DFT results

Sn2Ge2HfSi3O16 in Pmm2 by PBEsol (remark: doubtful: the cell and its end members may not have kept one structure) => alloy formation enthalpy from the Imm2 parent compounds SnGeSi2O8 and SnGeHf2O8 37.34 meV atom⁻¹
Sn2Ge2Hf3SiO16 in Pmm2 by HSE06 (remark: doubtful: it includes the strain energy of another functional's geometry) => alloy formation enthalpy from the Imm2 parent compounds SnGeSi2O8 and SnGeHf2O8 40.79 meV atom⁻¹